We ran r²SCAN on thortveitite-type indium germanate in C2/m and found that its calculated E_gap is 2.70 eV. Experimentally, it has a band gap of 4.43 eV.